Q: What does r²SCAN give for CaNi<sub>2</sub>GeAs [I4mm]?
A: The average Bader charge of Ca is 1.41 e, the average Bader charge of Ni is -0.17 e, the average Bader charge of Ge is -0.32 e and the average Bader charge of As is -0.75 e.

Task: estimate the r²SCAN result for Nd<sub>2</sub>Ti<sub>4</sub>O<sub>11</sub> [C2/c].
Answer: average Bader charge of Nd 2.30 e, average Bader charge of Ti 2.30 e and average Bader charge of O -1.25 e

Q: What does r²SCAN+rVV10 give for KScSnBr<sub>6</sub> [P-31c]?
A: The average Bader charge of K is 0.86 e, the average Bader charge of Sc is 1.92 e, the average Bader charge of Sn is 1.23 e and the average Bader charge of Br is -0.67 e.

Q: What does r²SCAN give for Ce2Mg17Ru4 [I-42m]?
A: The average Bader charge of Ce is 0.79 e, the average Bader charge of Mg is 1.13 e and the average Bader charge of Ru is -5.20 e.

Q: What does r²SCAN give for VRhIr [Cmcm]?
A: The average Bader charge of V is 1.27 e, the average Bader charge of Rh is -0.40 e and the average Bader charge of Ir is -0.88 e.

Task: estimate the r²SCAN result for Rb<sub>3</sub>Ga<sub>2</sub>F<sub>9</sub> [P6<sub>3</sub>/mmc].
Answer: average Bader charge of Rb 0.92 e, average Bader charge of Ga 2.15 e and average Bader charge of F -0.79 e

Q: What does r²SCAN give for Sc<sub>2</sub>IrPd [P4/mmm]?
A: The average Bader charge of Sc is 1.62 e, the average Bader charge of Ir is -1.82 e and the average Bader charge of Pd is -1.42 e.

Task: estimate the r²SCAN result for Fe2ErB2 [I4/mmm].
Answer: average Bader charge of Er 1.63 e, average Bader charge of Fe 0.13 e and average Bader charge of B -0.94 e

Q: What does r²SCAN give for HfMo<sub>2</sub>Be<sub>9</sub> [R-3m]?
A: The average Bader charge of Hf is 1.34 e, the average Bader charge of Mo is -0.64 e and the average Bader charge of Be is -0.01 e.

Task: estimate the r²SCAN result for Zr<sub>2</sub>CuZn<sub>3</sub> [P6<sub>3</sub>/mmc].
Answer: average Bader charge of Zr 1.12 e, average Bader charge of Cu -0.72 e and average Bader charge of Zn -0.51 e

Task: estimate the r²SCAN result for Rb<sub>2</sub>SrCeO<sub>4</sub> [P2/m].
Answer: average Bader charge of Rb 0.81 e, average Bader charge of Sr 1.56 e, average Bader charge of Ce 2.26 e and average Bader charge of O -1.36 e

Q: What does r²SCAN+rVV10 give for C<sub>30</sub>H<sub>40</sub>N<sub>2</sub>O<sub>2</sub>S<sub>4</sub> [P-1]?
A: The average Bader charge of C is 0.10 e, the average Bader charge of H is 0.03 e, the average Bader charge of O is -1.24 e, the average Bader charge of N is -1.25 e and the average Bader charge of S is 0.23 e.

Q: What does r²SCAN+rVV10 give for Sr2PbCl6 [P42/mnm]?
A: The average Bader charge of Sr is 1.64 e, the average Bader charge of Pb is 1.37 e and the average Bader charge of Cl is -0.78 e.

Task: estimate the r²SCAN result for Ni<sub>2</sub>PtSi [P4/mmm].
Answer: average Bader charge of Ni 0.10 e, average Bader charge of Pt -1.00 e and average Bader charge of Si 0.79 e

Task: estimate the r²SCAN+rVV10 result for C6H10Cl6N4Sn [P21/c].
Answer: average Bader charge of Sn 2.15 e, average Bader charge of C 0.65 e, average Bader charge of N -1.34 e, average Bader charge of H 0.32 e and average Bader charge of Cl -0.64 e

Q: What does r²SCAN give for i-MAX Sc<sub>2</sub>Mo<sub>4</sub>Al<sub>3</sub>C<sub>3</sub>?
A: The average Bader charge of Sc is 1.59 e, the average Bader charge of Mo is 0.34 e, the average Bader charge of Al is 0.07 e and the average Bader charge of C is -1.59 e.

Q: What does r²SCAN give for Sr<sub>4</sub>N<sub>2</sub>Se [Cmcm]?
A: The average Bader charge of Sr is 1.38 e, the average Bader charge of N is -2.01 e and the average Bader charge of Se is -1.52 e.

Q: What does r²SCAN give for Co<sub>2</sub>NiAl<sub>9</sub> [Immm]?
A: The average Bader charge of Co is -4.22 e, the average Bader charge of Ni is -4.50 e and the average Bader charge of Al is 1.44 e.

Q: What does r²SCAN+rVV10 give for Y<sub>6</sub>Ge<sub>2</sub>SiSe<sub>3</sub> [C2/m]?
A: The average Bader charge of Y is 1.75 e, the average Bader charge of Ge is -2.03 e, the average Bader charge of Si is -2.06 e and the average Bader charge of Se is -1.47 e.

Task: estimate the r²SCAN+rVV10 result for Sr<sub>6</sub>PoSe<sub>5</sub> [C2/m].
Answer: average Bader charge of Sr 1.50 e, average Bader charge of Po -1.41 e and average Bader charge of Se -1.51 e

Task: estimate the r²SCAN+rVV10 result for Rb8Au3Br4Cl [R-3m].
Answer: average Bader charge of Rb 0.82 e, average Bader charge of Au -0.79 e, average Bader charge of Br -0.83 e and average Bader charge of Cl -0.86 e

Q: What does r²SCAN+rVV10 give for Cs<sub>3</sub>ScU<sub>2</sub>Te<sub>6</sub> [C2/m]?
A: The average Bader charge of Cs is 0.75 e, the average Bader charge of Sc is 1.72 e, the average Bader charge of U is 1.72 e and the average Bader charge of Te is -1.24 e.

Task: estimate the r²SCAN+U result for LaYTi<sub>2</sub>O<sub>6</sub> [Pmc2<sub>1</sub>].
Answer: average Bader charge of La 2.10 e, average Bader charge of Y 2.23 e, average Bader charge of Ti 2.04 e and average Bader charge of O -1.40 e

Q: What does r²SCAN+rVV10 give for C<sub>10</sub>H<sub>9</sub>N<sub>3</sub>O<sub>4</sub> [P-1]?
A: The average Bader charge of C is 0.39 e, the average Bader charge of H is 0.23 e, the average Bader charge of O is -0.89 e and the average Bader charge of N is -0.79 e.

Task: estimate the r²SCAN result for CaAl2Ge2 [P63/mmc].
Answer: average Bader charge of Ca 1.41 e, average Bader charge of Al 1.78 e and average Bader charge of Ge -2.49 e

Q: What does r²SCAN give for Ni<sub>8</sub>GaP<sub>2</sub> [P-1]?
A: The average Bader charge of Ni is 0.03 e, the average Bader charge of Ga is 0.40 e and the average Bader charge of P is -0.32 e.

Task: estimate the r²SCAN result for Pt<sub>5</sub>AuZn<sub>6</sub> [Cmmm].
Answer: average Bader charge of Pt -0.69 e, average Bader charge of Au -0.50 e and average Bader charge of Zn 0.65 e

Task: estimate the r²SCAN result for HfMn<sub>4</sub>P<sub>2</sub> [P4<sub>2</sub>/mnm].
Answer: average Bader charge of Hf 1.70 e, average Bader charge of Mn 0.29 e and average Bader charge of P -1.44 e

Q: What does r²SCAN give for Li<sub>2</sub>Sr<sub>4</sub>Al<sub>2</sub>Ta<sub>2</sub>ON<sub>8</sub> [P2<sub>1</sub>/c]?
A: The average Bader charge of Li is 0.87 e, the average Bader charge of Sr is 1.52 e, the average Bader charge of Al is 2.48 e, the average Bader charge of Ta is 2.39 e, the average Bader charge of O is -1.61 e and the average Bader charge of N is -1.99 e.

Q: What does r²SCAN+rVV10 give for C<sub>16</sub>H<sub>28</sub>N<sub>2</sub>NiO<sub>10</sub>S<sub>4</sub> [P-1]?
A: The average Bader charge of N is -1.13 e, the average Bader charge of H is 0.24 e, the average Bader charge of Ni is 0.58 e, the average Bader charge of C is 0.48 e, the average Bader charge of O is -1.23 e and the average Bader charge of S is -0.11 e.

Task: estimate the r²SCAN+rVV10 result for Tl<sub>2</sub>InSnBr<sub>5</sub> [Cmc2<sub>1</sub>].
Answer: average Bader charge of Tl 0.69 e, average Bader charge of In 0.71 e, average Bader charge of Sn 1.18 e and average Bader charge of Br -0.65 e

Q: What does r²SCAN give for Ba<sub>6</sub>Au<sub>3</sub>Sb [P2<sub>1</sub>/m]?
A: The average Bader charge of Ba is 1.13 e, the average Bader charge of Au is -1.62 e and the average Bader charge of Sb is -1.91 e.